DFT results

formula	space group	method	result
hexagonal Ni6MoHf	#187	r²SCAN	bulk modulus 225 GPa
Zr2NiAs	P21/m	r²SCAN	permittivity at 633 nm (ε1) 3.5; permittivity at 633 nm (ε2) 15